LAK + Landauer transport gives the BCC W(110) to CsCl-type RhAl(110) contact (from bottom to top, interface supercell of 11:6 surface cells, strain no more than 0.9%, close-packed rows 9° off those of the crystal before) (remark: the same calculation in r2SCAN missed its lab check on sharp joins of pure metals; an idealized interface) an area-specific resistance of 4.31 fΩ m², a mean electron reflection probability for incidence from the lower W of 77.8 %, a R̄ for electrons incident from the upper RhAl of 59.2 % and a Landauer G/A of 0.1591 ×10¹⁵ S/m².
r2SCAN-D4/SMD//B3LYP-D4 with no outer waters and a literature proton hydration energy gives the aqueous equilibrium [Ti(OH)4(H2O)2] + H3P2O7⁻ + H⁺ ⇌ [TiO(H2P2O7)(H2O)3] + 2 H2O (ligand, in any protonation state: pyrophosphate) (remark: not checked against measurements, and ωB97M-V/SMD's mean absolute error on binding constants is 8.1 log units) a log10 equilibrium constant (25 °C) of 14.6.